Al2 As1 Bi1 Te4 [P2/m, no. 10] was studied in DFT-LDA, where its average volume per atom equals 26.2 Å³/atom.